According to PBEsol on HSE06 geometries, a nearest-neighbor Al_Sn–Sb_Sn pair in rutile tin(IV) oxide (charge +1, spin 1/2, about C1 symmetry, nucleus: Sn with 6 O at 2.06 to 2.09 Å, 3.67 Å from the atom with the most spin) (remark: the isotropic part lacks core polarization) has an a_iso(¹¹⁹Sn) of 43.4 MHz and an anisotropic part (A∥ − a)/2 of the ¹¹⁹Sn hyperfine interaction of -0.29 MHz.